First-principles data

Compound, Space group, Theory, Remark, Result
N, C2221, HSE06+D3, doubtful: two programs disagree under rVV10, unit-cell parameter a 4.113 angstrom; cell parameter along the c axis 6.593 angstrom; min. N–1NN distance 1.102 angstrom; distance from nitrogen to the furthest atom in its first coordination sphere 1.102 angstrom
Al2CS, I-42d, SCAN, -, computed energy band gap 2.08 eV